Computed values

RPA@r2SCAN gives LiBSe2 (I-42d) an enthalpy of formation of -0.71 eV per atom.
SevenNet-0 (machine-learned potential) predicts that a neutral Ir vacancy in Ca2IrSi (R3m) (28-atom cell, from the pure elements) has a formation energy of 2.20 eV.
PBEsol predicts that a LaInO(100) slab (P4/nmm) (film thickness 4.0 Å) (remark: doubtful) has a density of electronic states g(E) within roughly 0.2 eV on either side of the Fermi level of 0.558 states/eV per atom.
DD-RSH-CAM predicts that a Cl_O center (site 4 of 5) in RbLaW₂O₈ (C2/m) (1 out of 16) has a calculated highest occupied to lowest unoccupied eigenvalue gap of 3.786 eV and a total spin moment per cell of 1 μ_B.
PBEsol predicts that HfSi (C2/c) has a bulk modulus K of 161 GPa.
WC predicts that Co₄PdAl₅ (P4/mmm) has a calculated band gap Eg of 0.00 eV.
r2SCAN+D3(BJ)-ATM+SOC gives a neutral C interstitial in Ti3Pt2PdZnIn2 (Amm2) (27-atom cell) a density of electronic states g(E) within roughly 0.4 eV on either side of the Fermi level of 0.580 states/eV per atom.
HSE06 predicts that a Li₂CdGeS₄(010) slab (Pmn2₁) (film thickness 13.6 Å) has a calculated lowest direct bandgap of 3.624 eV. Experiment gives bulk Li2CdGeS4 (Pmn21) an optical gap of 3.15 eV (powder, direct, diffuse reflectance).
HSE06 gives a Zr_Li center in trigonal LiNbO₃ (1 out of 8) (remark: doubtful) a calculated largest eigenvalue gap in the neighborhood of the Fermi level of 4.251 eV, a total spin moment per cell of 0.250 μ_B and a maximum local spin moment of 0.050 μ_B. Measurements on undoped LiNbO3 (R3c) find an optical gap of 3.8 eV (optical absorption).
PBEsol predicts that a S_As center (site 3 of 6) in In₂GaAs₃ (Pm) (1 out of 12) (remark: doubtful) has an energy of substitution of -0.25 eV.
HSE06 gives Sr₂Sn₂SeS₃ (Cm) a calculated band gap Eg of 0.62 eV.
r²SCAN predicts that a (101̄1)-oriented slab of Mg₂LaAs₂ (thickness: approx. 10 Å, indexing: ordered cell) has an E_vac − EF of 4.46 eV.
r²SCAN gives an In_Mg center in Ca₂MgPt₄Al₃ (P4̄m2) (1 out of 4) a density of electronic states g(E) within roughly 0.4 eV on either side of the Fermi level of 0.451 states/eV per atom.
HSE06 gives the (11-20) surface of PbSnPo2 (R-3m) (4.6 Å film) (remark: doubtful: it includes the strain energy of another functional's geometry) an E_surf of 0.15 J m⁻².
PBEsol gives a Ga_N (q = 0) center (next to 1 B) in Ga₂BN₃ (Imm2) (30-atom supercell, elemental reference states) a formation energy of 6.98 eV.
vdW-DF-cx gives the (001) surface of La3Pt2Si4 (C2/m) (8.3 Å film) a density of electronic states g(E) within roughly 0.2 eV on either side of the Fermi level of 0.849 states/eV per atom.
MS-PBEl gives a Vac_In (q = 0) center (site 1 of 4) in In₄Ga₃AlP₈ (Pm) (32-atom supercell) a maximum local spin moment of 0.334 μ_B.
r²SCAN gives a CuTa₂O₆(001) slab (P1̄) (film thickness 11.9 Å) (remark: not the ground state) an E_surf of 1.40 J m⁻².
r²SCAN gives a Sb_Mg center (site 1 of 2) in Mg₂WMoO₆ (R3) (1 out of 8) a lattice parameter a of 5.180 Å, a lattice constant c of 14.54 Å, a ⟨d⟩ from the doped site to its 6 NNs of 2.407 Å and a volume change per atom of 3.316 %.
HSE06 predicts that a Ni_Mg center in Mg₂Sc₆O (Fm3̄m) (1 out of 8) (remark: doubtful: it includes the strain energy of another functional's geometry) has an energy of substitution of -0.02 eV.
r2SCAN+SOC gives a Ge_C center (site 7 of 8) in W₃Si₅C₈ (Pm) (1 out of 16) a density of electronic states g(E) within roughly 0.4 eV on either side of the Fermi level of 0.298 states/eV per atom.
MACE-MPA-0 (machine-learned potential) predicts that an In_Hg center in Ag₂HgSnS₂Te₂ (C2) (1 out of 4) has an energy of substitution of -0.68 eV.
HSE06 predicts that BeZnCuGaS4 (I-4) has a hole effective mass mh* harmonically averaged over directions of 0.549 m₀, a largest normal-mode wavenumber at the simulation cell's Brillouin-zone center of 524.5 cm-1 and a ΔH_mix relative to Be₂CuGaS₄ (I4̄2m) and Zn₂CuGaS₄ (I4̄2m) of -3.626 meV per atom.
LDA predicts that Ga₂AlAs₃ (I4̄m2) (-1.2% biaxial strain in the (001) plane) has a calculated largest eigenvalue gap in the neighborhood of the Fermi level of 0.675 eV and a calculated highest occupied to lowest unoccupied eigenvalue gap of 0.675 eV.